OH-covered a-HfO2 with 6.7 OH nm⁻², reaction O-H* + Hf(NMe2)4 → O-Hf(NMe2)3* + HNMe2 (first ligand exchange), 1.19 nm² cell by HSE06-D3(BJ)//r²SCAN+rVV10 (remark: r2SCAN+rVV10 missed its lab check on barriers; a barrierless path may exist; a lower path may exist; one patch of a glass that a learned potential made) -> forward reaction barrier from the adsorbed state 0.39 eV, E_TS − E(separated reactants) -1.79 eV, E_b,rev referenced to the adsorbed products 1.37 eV, ΔE‡_overall, largest rise from any state to a subsequent one, desorption step included 0.92 eV
amorphous In-Ga-Zn oxide (In:Ga:Zn = 2:1:3), In atom (with a share of the trapped electrons; neighbours O at 2.08, 2.20 and 2.32 Å; nearest metal Zn at 2.61 Å; 1.65 Å from the defect) at an O vacancy (charge 0; the missing O was bonded to 2 In and 2 Zn; nearest metals Zn at 1.6 Å, In at 1.7 Å, In at 2.4 Å, Zn at 2.4 Å and Zn at 3.7 Å) by LAK ΔSCF on r²SCAN geometries (remark: not checked against measurements; a learned potential made the glass) -> In 3d binding energy relative to the average for indium in the defect-free film -0.77 eV
CN(ads) on Mo(321), 1.11 nm² cell by rev-vdW-DF2 -> Φ(θ = 6.3 nm⁻²) 5.19 eV, mean net charge per adsorbate from Bader analysis, coverage 6.3 per nm² -1.32 e, Φ(θ = 8.1 nm⁻²) 5.24 eV, mean net charge per adsorbate from Bader analysis, coverage 8.1 per nm² -1.28 e, Φ(θ = 9.0 nm⁻²) 5.65 eV, mean net charge per adsorbate from Bader analysis, coverage 9.0 per nm² -1.22 e
bridged organosilica glass (SiCOH) with 25% CH2 and 75% O bridges (simulated as Si32C16O48H32), reaction Si-C + H2O → Si-OH + H-C of one molecule with one Si-C bond, at one 1.86 Å bond picked for a low transition state, with the attacked Si bonded to 3 O and 1 C, and the leaving C to 2 H and 2 Si at angles of 110°, 110° and 112° to the bond by r²SCAN on r²SCAN+rVV10 geometries (remark: barely checked against measurements; the glass is a bond-switching model; probably about 0.2 eV too low, to judge by coupled cluster on molecules) -> ΔE‡ (relative to the separated gas molecule and glass) 1.65 eV, activation energy E_a from the lowest-energy pre-reaction state at the bond 2.02 eV
aqueous cleavage of the Si-C bond of Si(OH)3-CH2OH (a cluster model of a low-k film, as made or after a plasma) by HF, 3 further explicit waters, etchant at 1 mol/L, associative path by LC-ωPBE-D3(BJ)/SMD//B3LYP-D4 (remark: this method missed its lab check) -> activation free energy at 25 °C (largest rise from the reactants or any earlier minimum) 153.7 kJ mol⁻¹, log10 of the Eyring rate constant per bond (s⁻¹) at 25 °C and 1 M etchant -14.1
gas-phase dissociative ionization e⁻ + InCl(OiPr) → In(OiPr) + Cl⁺ + 2 e⁻ by B2GP-PLYP-D3(BJ)//ωB97X-D3(BJ) (remark: not checked against measurements) -> thermodynamic energy threshold E_thr at 0 K 14.84 eV
alpha-quartz SiO2 in P3221, interstitial Li, in the lowest form on its migration path by HSE (remark: not checked against measurements) -> relaxation volume in charge state +1 with the Fermi level at the valence band maximum 4.4 Å3, relaxation volume at charge +1, Fermi level at the bottom of the conduction band 21.2 Å3
bimolecular gas-phase abstraction step H + Al(CH3)3 → Al(CH2)(CH3)2 + H2 by transition-state theory with Eckart tunneling on ωB97M-V//ωB97X-D3(BJ) -> common logarithm of the limiting high-pressure reaction probability per collision at 100 °C -5.3, common logarithm of the limiting high-pressure reaction probability per collision at 200 °C -4.6, common logarithm of the limiting high-pressure reaction probability per collision at 300 °C -4.1, common logarithm of the limiting high-pressure reaction probability per collision at 400 °C -3.7